Crystal, Symmetry, System, Theory, Remark, Specific surface energy [J/m²]
corundum-type Ti₂O₃(0001) surface, -, d_slab = 4.6 Å, PBEsol, -, 1.30
trigonal GaAl₂PAs₂(112̄0) surface, "P3m1, #156", d_slab = 7.9 Å, PBE, -, 0.71
Ga5As3Sb2, C2, "(100) surface, 18.8 Å film", PBE, -, 0.71
trigonal HfNbCrN₃(112̄0) surface, "P3m1, #156", d_slab = 6.3 Å, PBE, doubtful, 2.13
orthorhombic ScVAl₂(110) surface, "Pmmm, #47", d_slab = 4.6 Å, MACE-MPA-0 (machine-learned potential), -, 1.17
γ-LiFeO₂(001) surface, -, d_slab = 6.3 Å, PBE, not the ground state, 0.51
tetragonal In₂GaAs₃(100) surface, "I4̄m2, #119", d_slab = 4.2 Å, LDA, doubtful: it includes the strain energy of another functional's geometry, 0.57
rhombohedral BiSb(112̄0) surface, "R3m, #160", d_slab = 8.9 Å, rSCAN, doubtful: it includes the strain energy of another functional's geometry, 0.28
tetragonal YCo₂Ge₂(100) surface, "I4/mmm, #139", d_slab = 7.8 Å, PET-OMat-S (machine-learned potential), -, 1.65
trigonal Sn₂GeSeTe₂(112̄0) surface, "P3m1, #156", d_slab = 8.7 Å, PET-OMAD-S (machine-learned potential), -, 0.28
PtNiGeSi, Pmc21, "(010) surface, 11.8 Å film", LDA, -, 2.22
orthorhombic Pd₂Ga(001) surface, "Pnma, #62", d_slab = 11.7 Å, PBEsol, -, 1.71